Calculated properties

Compound & Symmetry & Case & Method & Result \\
\hline
FrNa2AsS4 & I-42m & +2.25% biaxial strain in the (100) plane, other dimensions held & r2SCAN & strain-induced change in total energy 4.404 meV atom⁻¹; average in-plane stress (tensile positive) 1.012 GPa \\
Ta5Rh & P4/mmm & -2% biaxial strain in the (001) plane & PET-OMat-S (machine-learned potential) & strain-induced change in total energy 10.86 meV atom⁻¹; average in-plane stress (tensile positive) -5.018 GPa \\
SnGe$_{7}$Si$_{4}$ & P1, No. 1 & +0.8% isotropic strain within the (001) plane & MACE-MPA-0 (machine-learned potential) & strain-induced change in total energy 1.340 meV atom⁻¹; average in-plane stress (tensile positive) 1.150 GPa \\
27R-SiC & R3m, No. 160 & -0.8% isotropic strain within the (0001) plane & MACE-MPA-0+D3(BJ) (machine-learned potential) & strain-induced change in total energy 2.420 meV atom⁻¹; average in-plane stress (tensile positive) -4.747 GPa \\
Sr$_{3}$Ca$_{5}$As$_{4}$ & C2, No. 5 & +1.12% [010]/[001] shear strain & r2SCAN & strain-induced change in total energy -0.045 meV atom⁻¹; shear stress τ 0.170 GPa \\
MgZn$_{2}$O$_{3}$ & P3m1, No. 156 & +1% isotropic strain within the (0001) plane & rigid-ion Morse (force field) & strain-induced change in total energy 1.769 meV atom⁻¹; average in-plane stress (tensile positive) 2.368 GPa \\
A15 W & - & +1.5% isotropic strain within the (001) plane & GFN1-xTB (tight binding) & strain-induced change in total energy 16.05 meV atom⁻¹; average in-plane stress (tensile positive) 9.176 GPa \\
TiSn$_{3}$S$_{3}$Se$_{5}$ & P3m1, No. 156 & +1.6% uniaxial deformation along [1$\bar{1}$00] & PET-MAD-S 1.6+D3(BJ) (machine-learned potential) & strain-induced change in total energy 1.915 meV atom⁻¹; σ$_{uniaxial}$ (tensile > 0) 1.568 GPa \\